formula & system & theory & remark & d_min(C_ads-Hf_surf) [Å] & d_min(O_ads-Hf_surf) [Å] & d_min(Al_ads-F_surf) [Å] & largest-magnitude change in Al-O bond length on adsorption (signed) [Å] & largest-magnitude change in C-O bond length on adsorption (signed) [Å] & largest-magnitude change in Al-C bond length on adsorption (signed) [Å] \\
\hline
AlMe2(OiPr) adsorbed on fluorinated monoclinic HfO2(-111), with 18.3 F per nm² & coverage 0.76 per nm², intact & r2SCAN+rVV10 & the surface is metastable, as it has a lower form; a bond of the surface opens & 2.85 & 2.03 & 1.83 & 0.230 & 0.056 & -0.014 \\